Simulation summary

Q: What does DFT (PBE) give for hcp iridium (space group P6_3/mmc)?
A: The mass density is 21.92 g cm⁻³, the average nearest-neighbor distance is 2.732 Å, the length of lattice vector a is 2.750 Å, the unit-cell parameter c is 4.448 Å and the d_min(Ir–any atom) is 2.732 Å.
In experiments on Ir (Fm-3m), the density is 22.4 g/cm³ (from specific gravity).